Simulation summary

Mn2Co3Al (Cmmm); MACE-MPA-0 (machine-learned potential); bulk modulus 171 GPa
TlHgKTe(110) surface (F4̄3m), 5.7-Å-thick slab; vdW-DF-cx (remark: doubtful: the cells may differ in a second way, such as a distortion that only some of them made, so their differences needn't come from the stated change); computed smallest valence-to-conduction band gap at the same k-point 1.427 eV
hexagonal perovskite Nb₄Ba₅O₁₅, vanadium on the Nb site (6-fold site), 1 out of 4; r²SCAN; substitution energy 2.10 eV
FrCrSe2, (11-20) film, about 8 Å thick (on the ordered crystal's own axes), with Na for the outermost Fr; GGA-PBEsol; ionization potential 3.89 eV
Ag₃Rb₂CsAsP (R3m); TM; harmonic mean of the directional hole effective masses 0.555 m0; energy of mixing ΔE_mix (reference states: CsRb₂Ag₃As₂ and CsRb₂Ag₃P₂, both in space group R3̄m) 0.938 meV atom⁻¹
SnGeSi₆ (P3m1), neutral Ge on the Si site (site 4 of 6), 32-atom supercell, elemental reference states; r²SCAN; formation energy -0.02 eV
Zr₂Hf₂N₃ (P1̄); r²SCAN; length of lattice vector a 3.248 Å; lattice parameter b 5.535 Å; unit cell dimension c 5.632 Å
CoRuVSi₃ (R3m), Pd on the Ru site, 1 out of 4; LDA; density of states within about 0.4 eV of the Fermi energy 0.624 states/eV per atom
InCl₃, Ti on the In site in a sheet, 1 out of 8; HSE03; ionization potential 6.99 eV
YGe₃(110) surface (Cmcm), 7.8-Å-thick slab; HSE06 (remark: doubtful: it includes the strain energy of another functional's geometry); γ_surf 1.13 J/m^2
HfRh4Ga3 (P4/mmm), Zn substituting for Ga (site 2 of 3), 1 in 12; r²SCAN; substitution energy 0.04 eV
WCa₂O₃F₄ (Cc); PET-OMAD-S (machine-learned potential); cell volume per atom 14.7 A^3/atom
ZnIr₃Fe₂ (P4/mmm); GGA-PBEsol; cell volume per atom 12.8 A^3/atom
Ga₅CoIr₆ (Immm); r²SCAN; density of states within about 0.4 eV of the Fermi energy 0.202 states/eV per atom; near-EF spin polarization -4.44 %; maximum site-projected spin moment 2.038 Bohr magnetons
Ti₃SiC, slab model of the (001) surface, thickness: approx. 12 Å, indexing: ordered cell; HSE06; computed Eg 0.00 eV
Mg₃Y₂SiGe (P1̄); HSE06 (remark: doubtful: it includes the strain energy of another functional's geometry); formation energy from the elements -0.53 eV per atom